{"compound": "Ti3S5O", "space_group": "P31m", "method": "r²SCAN+rVV10", "remark": "doubtful: it includes the strain energy of another functional's geometry", "energy of formation [eV per atom]": -1.8}
{"compound": "Hf2ZrVN4 (hafnium zirconium vanadium nitride)", "space_group": "Pmm2", "method": "PBEsol", "energy of formation [eV per atom]": -1.6}